DFT results

xenotime-type dysprosium arsenate was studied in SOGGA, where its mean density of states in a window of roughly ±0.4 eV centred on EF equals 0.950 states/eV per atom, its spin polarization near the Fermi level equals -100 % and its largest on-site spin moment equals 4.852 Bohr magnetons. Within vdW-DF2, MnAu8Cu2 (C2/m) is found to have a mean density of states in a window of roughly ±0.4 eV centred on EF of 0.325 states/eV per atom, a spin polarization near the Fermi level of -12.52 % and a largest on-site spin moment of 3.787 Bohr magnetons. A neutral Fe-on-Mn antisite in MnFeSi2 (P4/mmm) (32-atom cell) was studied in DFT-r2SCAN (remark: doubtful: a missing or small moment may come from starting with too little spin, or none), where its mean density of states in a window of roughly ±0.4 eV centred on EF equals 0.664 states/eV per atom. Within DFT-PBEsol, Au substituting for Ru in RuN2 (Pnnm) (1 in 8) is found to have a mean density of states in a window of roughly ±0.4 eV centred on EF of 0.387 states/eV per atom. Within DFT-r2SCAN, W replacing Si in C54 titanium disilicide (Fddd) (1 in 24) is found to have a mean density of states in a window of roughly ±0.4 eV centred on EF of 0.395 states/eV per atom. Within r2SCAN+rVV10, Zn replacing Pt in CaPtIn5 (P4/mmm) (1 in 4) is found to have a mean density of states in a window of roughly ±0.4 eV centred on EF of 0.355 states/eV per atom. Within r2SCAN+SOC, SiGe35C4 (R3m) is found to have a mean density of states in a window of roughly ±0.4 eV centred on EF of 0.069 states/eV per atom. Within DFT-r2SCAN, Sr4Ni8GaSiGe2 (Pm) is found to have a mean density of states in a window of roughly ±0.4 eV centred on EF of 0.430 states/eV per atom and an excess enthalpy over a mechanical mixture of P21/m Sr2Ni4GaGe and P21/m Sr2Ni4SiGe of -0.911 meV atom⁻¹. Ti3Pd3Si2Ge (P-6) was studied in LAK, where its mean density of states in a window of roughly ±0.4 eV centred on EF equals 0.560 states/eV per atom. Within N12, BaCu2InS4 (I-42m) is found to have a mean density of states in a window of roughly ±0.4 eV centred on EF of 0.344 states/eV per atom. Within mBEEF, Re replacing Ti in rock-salt titanium monocarbide (Fm-3m) (12.5% Re) is found to have a mean density of states in a window of roughly ±0.4 eV centred on EF of 0.331 states/eV per atom. Within HISS, a neutral Pt vacancy (site 2 of 5) in Mg3Pt12Ag (P4/mmm) (32-atom cell) is found to have a mean density of states in a window of roughly ±0.4 eV centred on EF of 0.560 states/eV per atom. Ni replacing Pt in CoPt2 (I4/mmm) (1 in 18) was studied in DFT-PBEsol, where its mean density of states in a window of roughly ±0.4 eV centred on EF equals 1.075 states/eV per atom, its spin polarization near the Fermi level equals -39.83 %, its cell spin magnetic moment equals 24.47 Bohr magnetons and its largest on-site spin moment equals 2.010 Bohr magnetons. Within DFT-r2SCAN, a neutral Pd vacancy (next to 3 Ca, 5 Pd and 3 Sb) in Ca2Pd9Sb4 (P-3m1) (45-atom cell) is found to have a mean density of states in a window of roughly ±0.4 eV centred on EF of 0.464 states/eV per atom. Within r2SCAN+rVV10, Pt substituting for Ti in TiAu2 (I4/mmm) (1 in 9) is found to have a mean density of states in a window of roughly ±0.4 eV centred on EF of 0.593 states/eV per atom, a spin polarization near the Fermi level of 19.25 %, a cell spin magnetic moment of 3.298 Bohr magnetons and a largest on-site spin moment of 0.612 Bohr magnetons. Pt5Ag3 (Amm2) was studied in rMS-RPBEl, where its mean density of states in a window of roughly ±0.4 eV centred on EF equals 0.759 states/eV per atom. Sc5Ag4Sn (P4/mmm) was studied in vdW-DF3-opt2, where its mean density of states in a window of roughly ±0.4 eV centred on EF equals 1.002 states/eV per atom. Within rev-vdW-DF2, As replacing Se (site 1 of 5) in Nb2W2S3Se5 (Pm) (1 in 10) is found to have a mean density of states in a window of roughly ±0.4 eV centred on EF of 0.482 states/eV per atom. TaNi8 (I4/mmm) was studied in DFT-r2SCAN, where its mean density of states in a window of roughly ±0.4 eV centred on EF equals 0.920 states/eV per atom, its spin polarization near the Fermi level equals -52.07 % and its largest on-site spin moment equals 0.429 Bohr magnetons. A neutral Al-on-N antisite (site 1 of 2) in Ti5Al2N3 (R-3m) (40-atom cell) was studied in DFT-PBEsol, where its mean density of states in a window of roughly ±0.4 eV centred on EF equals 0.450 states/eV per atom. W2Pd (P4/nmm) was studied in DFT-HSE06, where its mean density of states in a window of roughly ±0.4 eV centred on EF equals 0.656 states/eV per atom. Ni substituting for Au (8-fold site) in Ca2Au3Zn4Sn (C222) (1 in 9) was studied in DFT-HSE06, where its mean density of states in a window of roughly ±0.4 eV centred on EF equals 0.328 states/eV per atom. Within DFT-r2SCAN, Al replacing Ge in V4GeSiN2 (P-6m2) (1 in 4) is found to have a mean density of states in a window of roughly ±0.4 eV centred on EF of 0.746 states/eV per atom. Within DFT (LDA), TaIr (Pmma) is found to have a mean density of states in a window of roughly ±0.4 eV centred on EF of 0.775 states/eV per atom. Within DFT-r2SCAN, vanadium replacing Nb in HfNb2Mo (P4/mmm) (1 in 16) is found to have a mean density of states in a window of roughly ±0.4 eV centred on EF of 1.122 states/eV per atom. Within DFT-HSE06, CaFeIrP2 (I-4m2) is found to have a mean density of states in a window of roughly ±0.4 eV centred on EF of 0.222 states/eV per atom. A neutral Ge vacancy in BaAu2GeSn (P4/nmm) (30-atom cell) was studied in DFT-PBEsol, where its mean density of states in a window of roughly ±0.4 eV centred on EF equals 0.440 states/eV per atom. In4Sn5 (I4/mmm) was studied in DFT-PBEsol (remark: doubtful), where its mean density of states in a window of roughly ±0.4 eV centred on EF equals 0.458 states/eV per atom. A neutral Al vacancy (site 4 of 9) in Pt5NiAl9 (P3m1) (45-atom cell) was studied in optB86b-vdW (remark: doubtful), where its mean density of states in a window of roughly ±0.4 eV centred on EF equals 0.249 states/eV per atom. Within DFT-PBEsol, Re replacing Ta in D022 tantalum trialuminide (I4/mmm) (1 in 9) is found to have a mean density of states in a window of roughly ±0.4 eV centred on EF of 0.257 states/eV per atom. A neutral C interstitial in CrPt6In (P4/mmm) (32-atom cell) was studied in DFT-r2SCAN, where its mean density of states in a window of roughly ±0.4 eV centred on EF equals 0.786 states/eV per atom, its spin polarization near the Fermi level equals 36.42 % and its largest on-site spin moment equals 3.151 Bohr magnetons. Pt replacing Ir (site 1 of 2) in Sc2Ir3Rh3B4 (P2/m) (1 in 6) was studied in DFT-HSE06, where its mean density of states in a window of roughly ±0.4 eV centred on EF equals 0.245 states/eV per atom.